Computed values

| compound | symmetry | system | functional | remark | result |
|---|---|---|---|---|---|
| ceria (CeO2) | - | iron interstitial | HSE06 | a lower state may be missing; less sure for a partly filled d or f shell; r2SCAN misplaces the host's 4f levels; an unsure finite-size correction; a charge may not be stable; the host's gap may be too narrow; this method missed its lab check | (5+/6+) defect level above the top of the valence band 0.53 eV; (5+/6+) defect level below the bottom of the conduction band 3.10 eV |
| HfO2/GaN(0001) interface with a nearby nitrogen vacancy | - | 1.5 Å inside GaN from its Ga-polar (0001) interface with HfO2 (interface 1), bonded to 4 Ga | HSE06 | one site in one model; one charge is only metastable; not converged with the cell's size; this method missed its lab check | E(-1/-2) − E_V, with E_V of GaN 3.83 eV; E_C − E_t (-1/-2, GaN) -0.62 eV; Fermi level above the amorphous HfO2 VBM at which charge states -1 and -2 have equal formation energy 4.89 eV; (-1/-2) charge transition level below the CBM of amorphous HfO2 0.66 eV; E(-1/-3) − E_V, with E_V of GaN 3.79 eV; E_C − E_t (-1/-3, GaN) -0.58 eV |
| SiO2/4H-SiC(1-100) | - | O atom (bonded to 3 Si at 1.83 to 1.85 Å; 4.0 Å from the defect's centre; 1.3 Å into the 4H-SiC from the interface) at interstitial C (charge +2; 1.6 Å into the amorphous SiO2 from the interface) in a stack | PBEsol ΔSCF on HSE06 geometries | atoms' shifts narrowly missed their lab check; one small model of the interface; includes a wider rearrangement of the stack; atoms move off their sites | O 1s binding energy shift with respect to the same atom without the defect 2.26 eV; initial-state contribution to the O 1s core-level shift relative to the same atom without the defect 2.58 eV; final-state contribution to the O 1s core-level shift relative to the same atom without the defect -0.32 eV |
| monoclinic HfO2 | P21/c | strontium replacing hafnium, charge -1, spin 1/2, about C1 symmetry, nucleus: Hf with 7 O at 2.04 to 2.23 Å, 6.77 Å from the atom with the most spin | DD-PBE0 on HSE06 geometries | this charge is never the stable one; the isotropic part lacks core polarization | isotropic hyperfine coupling constant of ¹⁷⁷Hf 2.18 MHz; dipolar ¹⁷⁷Hf hyperfine coupling constant T (A∥ = a_iso + 2T) 0.24 MHz |